Simulation summary

crystal & symmetry & theory & average volume per atom [Å^3/atom] \\
\hline
BaCu & P6$_{3}$/mmc & r²SCAN & 35.9 \\